Simulation summary

When Na2O8P2Ti (P-3) is calculated with r²SCAN, the conduction-band density-of-states effective mass is 17 mₑ, the conduction band effective density of states Nc at 300 K is 1.7e+21 per cm³, the energy distance from the lowest conduction band to the next is 0.06 eV, the hole mass is 6.3 mₑ, the hole DOS mass mdh is 16 mₑ and the 300 K effective density of valence-band states NV is 1.6e+21 per cm³.
We ran r2SCAN+rVV10 on BaHfS4Sr (I4mm) and found that its conduction-band density-of-states effective mass is 0.90 mₑ, its conduction band effective density of states Nc at 300 K is 2.2e+19 per cm³, its energy distance from the lowest conduction band to the next is 0.99 eV, its hole mass is 0.92 mₑ, its hole DOS mass mdh is 2.0 mₑ and its 300 K effective density of valence-band states NV is 7.1e+19 per cm³.
We ran r2SCAN+rVV10 on Bi2ZrS5 (Cmcm) and found that its conduction-band density-of-states effective mass is 1.3 mₑ, its conduction band effective density of states Nc at 300 K is 3.7e+19 per cm³, its energy distance from the lowest conduction band to the next is 0.00 eV, its hole mass is 0.68 mₑ, its hole DOS mass mdh is 1.9 mₑ and its 300 K effective density of valence-band states NV is 6.6e+19 per cm³.
When V3OF7 (C2221) is calculated with r2SCAN+U, the conduction-band density-of-states effective mass is 3.5 mₑ, the conduction band effective density of states Nc at 300 K is 1.6e+20 per cm³, the energy offset of the next same-spin conduction band is 0.00 eV, the energy offset to the CBM of the other spin channel is 1.31 eV, the hole mass is 11 mₑ and the hole DOS mass mdh is 9.4 mₑ.
We ran r2SCAN+rVV10 on Br6CsIn5 (C2/m) and found that its conduction-band density-of-states effective mass is 0.44 mₑ, its conduction band effective density of states Nc at 300 K is 7.3e+18 per cm³, its energy distance from the lowest conduction band to the next is 0.37 eV, its hole mass is 0.61 mₑ, its hole DOS mass mdh is 0.74 mₑ and its 300 K effective density of valence-band states NV is 1.6e+19 per cm³.
When Br5ClTcTl2 (I4mm) is calculated with r2SCAN+rVV10, the conduction-band density-of-states effective mass is 1.5 mₑ, the conduction band effective density of states Nc at 300 K is 4.5e+19 per cm³, the energy offset of the next same-spin conduction band is 0.19 eV, the hole mass is 2.3 mₑ, the hole DOS mass mdh is 3.5 mₑ and the 300 K effective density of valence-band states NV is 1.6e+20 per cm³.
We ran r2SCAN+U on CoGaO4Rh (P4_122) and found that its conduction-band density-of-states effective mass is 1.0 mₑ, its conduction band effective density of states Nc at 300 K is 2.6e+19 per cm³, its energy offset of the next same-spin conduction band is 0.03 eV, its hole mass is 2.7 mₑ, its hole DOS mass mdh is 2.5 mₑ and its 300 K effective density of valence-band states NV is 1e+20 per cm³.
We ran r2SCAN+rVV10 on INdO (P4/nmm) and found that its conduction-band density-of-states effective mass is 4.4 mₑ, its conduction band effective density of states Nc at 300 K is 2.3e+20 per cm³, its energy distance from the lowest conduction band to the next is 0.00 eV, its hole mass is 0.92 mₑ, its hole DOS mass mdh is 4.1 mₑ and its 300 K effective density of valence-band states NV is 2.1e+20 per cm³.
When CdF9Fe2Rb3 (C2) is calculated with r2SCAN+U, the conduction-band density-of-states effective mass is 0.53 mₑ, the conduction band effective density of states Nc at 300 K is 9.7e+18 per cm³, the energy offset of the next same-spin conduction band is 1.06 eV, the hole DOS mass mdh is 37 mₑ, the 300 K effective density of valence-band states NV is 5.6e+21 per cm³ and the VB1–VB2 splitting in the spin channel of the VBM is 1.79 eV.
We ran r²SCAN on BaCoNd2S5 (I4/mcm) and found that its conduction-band density-of-states effective mass is 2.1 mₑ, its conduction band effective density of states Nc at 300 K is 7.7e+19 per cm³, its energy offset of the next same-spin conduction band is 0.41 eV, its hole mass is 1.7 mₑ, its hole DOS mass mdh is 3.5 mₑ and its 300 K effective density of valence-band states NV is 1.6e+20 per cm³.
When CaIMgSb (R-3m) is calculated with r2SCAN+rVV10, the conduction-band density-of-states effective mass is 1.4 mₑ, the conduction band effective density of states Nc at 300 K is 4.2e+19 per cm³, the energy distance from the lowest conduction band to the next is 0.36 eV, the hole mass is 0.92 mₑ, the hole DOS mass mdh is 2.1 mₑ and the 300 K effective density of valence-band states NV is 7.5e+19 per cm³.
When Mn3Cr2Nb(PO4)6 (P1) is calculated with r2SCAN+U, the conduction-band density-of-states effective mass is 7.0 mₑ, the conduction band effective density of states Nc at 300 K is 4.6e+20 per cm³, the energy offset of the next same-spin conduction band is 0.21 eV, the hole mass is 19 mₑ, the hole DOS mass mdh is 10 mₑ and the 300 K effective density of valence-band states NV is 8.5e+20 per cm³.
When BaCuLaSe3 (Pnma) is calculated with r2SCAN+rVV10, the conduction-band density-of-states effective mass is 0.97 mₑ, the conduction band effective density of states Nc at 300 K is 2.4e+19 per cm³, the energy distance from the lowest conduction band to the next is 0.25 eV, the hole mass is 1.1 mₑ, the hole DOS mass mdh is 1.0 mₑ and the 300 K effective density of valence-band states NV is 2.6e+19 per cm³.
When AgBr6KTl (C2) is calculated with r2SCAN+rVV10, the conduction-band density-of-states effective mass is 4.9 mₑ, the conduction band effective density of states Nc at 300 K is 2.7e+20 per cm³, the energy offset of the next same-spin conduction band is 0.92 eV, the hole mass is 5.9 mₑ, the hole DOS mass mdh is 6.3 mₑ and the 300 K effective density of valence-band states NV is 3.9e+20 per cm³.
When ClCr3O12Sr5 (P6_3) is calculated with r2SCAN+U, the conduction-band density-of-states effective mass is 4.1 mₑ, the conduction band effective density of states Nc at 300 K is 2.1e+20 per cm³, the energy offset of the next same-spin conduction band is 0.00 eV, the energy offset to the CBM of the other spin channel is 0.89 eV, the hole mass is 44 mₑ and the hole DOS mass mdh is 13 mₑ.
We ran r²SCAN on Ag3Cd4CsF12 (Im-3) and found that its conduction-band density-of-states effective mass is 0.45 mₑ, its conduction band effective density of states Nc at 300 K is 7.5e+18 per cm³, its energy distance from the lowest conduction band to the next is 3.78 eV, its hole mass is 35 mₑ, its hole DOS mass mdh is 26 mₑ and its 300 K effective density of valence-band states NV is 3.3e+21 per cm³.